First-principles data

tetragonal Sc4AsS3 (I4/mmm), (100) surface, 7.8 Å thick | WC (remark: doubtful) | density of states within about 0.2 eV of the Fermi level 0.487 states/eV per atom
Y3GeTe2 (Immm), (100) surface, 6.3 Å film | PBEsol | density of states within about 0.2 eV of the Fermi level 0.766 states/eV per atom
orthorhombic Mg2LaPd (Cmcm), (001) surface, 12.4 Å thick | MVS | density of states within about 0.2 eV of the Fermi level 0.374 states/eV per atom
orthorhombic PtNi5Al6 (Cmmm), (010) surface, 18.5 Å thick | PBEsol | density of states within about 0.2 eV of the Fermi level 0.441 states/eV per atom
tetragonal CeTiGe (I4/mmm) | r2SCAN | density of states within about 0.2 eV of the Fermi level 0.628 states/eV per atom | spin polarisation near the Fermi level 72.73 % | largest spin moment on one atom 1.157 μB
monoclinic Pt2Pd2Ni5 (C2/m), (100) surface, 5.2 Å thick | N12 | density of states within about 0.2 eV of the Fermi level 1.686 states/eV per atom | spin polarisation near the Fermi level -46.75 % | largest spin moment on one atom 0.688 μB
orthorhombic LaBi2Sb2 (Cmcm) | LDA | density of states within about 0.2 eV of the Fermi level 0.464 states/eV per atom
trigonal NiPtBi2 (P-3m1), (11-20) surface, 6.4 Å thick | PBEsol (remark: doubtful) | density of states within about 0.2 eV of the Fermi level 0.675 states/eV per atom
tetragonal ordered Hf0.5Ti1.5Pd (P4mm), (110) surface, 4.4 Å thick | PBEsol | density of states within about 0.2 eV of the Fermi level 1.387 states/eV per atom
Ni3CuSn3 (Cm), (010) surface, 8.1 Å film | r2SCAN+rVV10 | density of states within about 0.2 eV of the Fermi level 0.602 states/eV per atom
orthorhombic Sc3Mn2PdGe3 (Amm2) | PBEsol+SOC (remark: not the ground state) | density of states within about 0.2 eV of the Fermi level 0.720 states/eV per atom | largest spin moment on one atom 2.208 μB | largest orbital moment on one atom, in size 0.023 μB
Sc2PdSi2, thin film exposing the (100) face, thickness ≈ 13 Å, indices referred to the ordered cell, Mg substituted for the outermost Sc | HISS | density of states within about 0.2 eV of the Fermi level 0.385 states/eV per atom
tetragonal RhPdZnAl (P4mm), (110) surface, 10.7 Å thick | LDA | density of states within about 0.2 eV of the Fermi level 0.330 states/eV per atom
cubic RuPtP (F-43m) | r2SCAN | density of states within about 0.2 eV of the Fermi level 0.324 states/eV per atom | mean Fermi velocity 8.958 10⁵ m/s
tetragonal TaNb2Al (P4/mmm), (110) surface, 9.5 Å thick | r2SCAN | density of states within about 0.2 eV of the Fermi level 0.863 states/eV per atom
Hf2Ti3Ge4 (P21/c), (010) surface, 10.3 Å film | HSE06 | density of states within about 0.2 eV of the Fermi level 0.488 states/eV per atom
cubic RuCoGa2 (Fm-3m), (110) surface, 6.2 Å thick | LDA | density of states within about 0.2 eV of the Fermi level 1.080 states/eV per atom | spin polarisation near the Fermi level -25.95 % | largest spin moment on one atom 0.472 μB
orthorhombic TaNbWSi6 (Fmm2), (110) surface, 8.0 Å thick | mBEEF | density of states within about 0.2 eV of the Fermi level 0.390 states/eV per atom
orthorhombic Ti2CoNiSi2 (Pmc21), (010) surface, 6.9 Å thick | HSE06 | density of states within about 0.2 eV of the Fermi level 0.450 states/eV per atom
rhombohedral Fe6ZrGe4 (R-3m), (0001) surface, 6.6 Å thick | r2SCAN (remark: not the ground state; doubtful) | density of states within about 0.2 eV of the Fermi level 0.482 states/eV per atom | spin polarisation near the Fermi level -7.59 %
tetragonal FeNi2 (I4/mmm), (110) surface, 3.5 Å thick | PBEsol | density of states within about 0.2 eV of the Fermi level 1.131 states/eV per atom | spin polarisation near the Fermi level -64.89 % | largest spin moment on one atom 2.897 μB
hexagonal Y3CuGa2Al3 (P-62m), (10-10) surface, 6.0 Å thick | vdW-DF2 | density of states within about 0.2 eV of the Fermi level 0.858 states/eV per atom
trigonal MgIr2Sn2 (P-3m1), (10-10) surface, 11.6 Å thick | HSE06 | density of states within about 0.2 eV of the Fermi level 0.364 states/eV per atom
TaRuSi (Pnma), (010) surface, 3.8 Å film | PBEsol | density of states within about 0.2 eV of the Fermi level 0.804 states/eV per atom
tetragonal Ta3WMo2 (P4/mmm), (110) surface, 6.8 Å thick | r2SCAN | density of states within about 0.2 eV of the Fermi level 0.998 states/eV per atom
Sr3MgIn2, thin film exposing the (110) face, approximately 9 Å thick, with Cd on the outermost In sites | r2SCAN (remark: doubtful) | density of states within about 0.2 eV of the Fermi level 0.834 states/eV per atom
trigonal Ti5V7 (P-3m1), (10-10) surface, 8.6 Å thick | PBEsol | density of states within about 0.2 eV of the Fermi level 1.542 states/eV per atom
TaAuAg, thin film exposing the (110) face, around 8 Å in thickness | PBEsol | density of states within about 0.2 eV of the Fermi level 0.661 states/eV per atom
anti-CdCl2-type Y2C, (11-20) surface, 7.1 Å thick | SG4 | density of states within about 0.2 eV of the Fermi level 0.864 states/eV per atom
Ti4AuIn3 (P4/mmm), (110) surface, 6.2 Å film | r2SCAN | density of states within about 0.2 eV of the Fermi level 1.183 states/eV per atom
orthorhombic Rh4Ni (Immm), (001) surface, 6.6 Å thick | r2SCAN+SOC | density of states within about 0.2 eV of the Fermi level 1.089 states/eV per atom | largest spin moment on one atom 0.963 μB | largest orbital moment on one atom, in size 0.091 μB
orthorhombic Pt4CuAl3 (Fmmm), (100) surface, 9.9 Å thick | SG4 (remark: doubtful) | density of states within about 0.2 eV of the Fermi level 0.390 states/eV per atom